Q: What does r2SCAN give for monoclinic MgZnCdS2Se in Cc?
A: The mean interatomic distance between magnesium and its 4 nearest neighbouring atoms is 2.474 Å and the mean interatomic distance between zinc and its 4 nearest neighbouring atoms is 2.372 Å.

Q: What does HSE06 give for monoclinic Mg2ZnCd2HgTe6 in Cm?
A: The mean interatomic distance between magnesium and its 4 nearest neighbouring atoms is 2.798 Å and the mean interatomic distance between zinc and its 4 nearest neighbouring atoms is 2.702 Å.

Q: What does PBEsol give for monoclinic ordered Hg0.25Mg0.5Cd0.25Te in Cm?
A: The mean interatomic distance between magnesium and its 4 nearest neighbouring atoms is 2.789 Å.